| formula | space group | system | functional | C$_Q$(⁶⁹Ga) [MHz] | Voronoi atomic spin population ρ [electrons] |
|---|---|---|---|---|---|
| α-GaN | - | calcium–iron complex (Ca$_\text{Ga}$–Fe$_\text{Ga}$), charge 0, spin 2, about Cs symmetry, nucleus: Ga with 4 N at 1.93 to 1.98 Å, 3.13 Å from the atom with the most spin, mean of 2 alike | PBEsol on HSE06 geometries | 13.0 | 0.008 |
| beta-Ga2O3 | C2/m | Os on Ga's site, charge +2, spin 3/2, on the Ga site with 6 O at a mean 2.00 Å, about Cs symmetry, nucleus: Ga with 6 O at 1.90 to 2.19 Å, 3.17 Å from the atom with the most spin, mean of 2 alike | PBEsol on HSE06 geometries | 12.7 | 0.010 |